DFT results

## Ca2HfBiO6 (C2/m)
r²SCAN results
ΔEf: -2.79 eV/atom

## BBa2Pd6Sb (C2/m), neutral barium-site vacancy (VBa), relative to the pure elements, supercell of 30 atoms
GGA-PBEsol results
formation energy: 3.57 eV

## RuIr3 (P-6m2), Cu substituting for Ir (next to 12 Ir), 1 in 27
GGA-PBEsol results
D(E) averaged from about 0.4 eV below to about 0.4 eV above EF: 1.007 states/eV per atom

## CZr2 (C2/m), carbon-site fluorine (FC), substitution level 1/12
HSE results
D(E) averaged from about 0.4 eV below to about 0.4 eV above EF: 0.498 states/eV per atom

## (1 0 0) α-FSY surface (P4/nmm), 9.3 Å slab
r2SCAN+D3(BJ)+SOC results
remark: doubtful: it includes the strain energy of another functional's geometry
γ_surf: 1.11 J/m2

## CN5Nb2Ti4 (C2/m)
r²SCAN results
D(E) averaged from about 0.4 eV below to about 0.4 eV above EF: 0.396 states/eV per atom

## Fe2PtNi2 (P4mm), Al substituting for Ni (site 1 of 4), 25% Al
DFT-LDA results
D(E) averaged from about 0.4 eV below to about 0.4 eV above EF: 1.025 states/eV per atom
spin polarization near the Fermi level: -33.92 %
total magnetization of the cell: 11.77 μB
maximum site-projected spin moment: 2.628 μB

## (10-10) NiPd5 surface (R32), 6.7 Å slab
GGA-PBEsol results
magnetization M: 0.45 μ_B/atom

## Rh3Pd (P4/mmm)
r²SCAN results
unit cell dimension a: 2.705 Å
unit-cell parameter c: 7.662 Å
D_calc: 12.29 g/cm^3
mean nearest-neighbor separation: 2.672 Å
min. internuclear distance: 2.660 Å

## ordered W0.5Mo0.5S1.5Se0.5 (P-3m1), sulfur-site bromine (BrS) (site 2 of 3), substitution level 1/18
r2SCAN+D3(BJ) results
unit cell dimension a: 3.202 Å
unit-cell parameter c: 25.25 Å
average bond length at the dopant site (3 nearest neighbors): 2.631 Å
ΔV_atom/V_atom: 0.799 %

## Ge5Sb3 (Pm-3m)
AM05 results
highest Gamma-point phonon wavenumber of the calculated cell: 160.3 cm-1

## Br5Li2Mn (Cm), manganese-site titanium (TiMn), substitution level 1/4
GGA-PBEsol results
remark: doubtful: the moment doesn't fit the electron count, so bands are partly filled on this k-mesh
total magnetization of the cell: 4.333 μB
maximum site-projected spin moment: 3.881 μB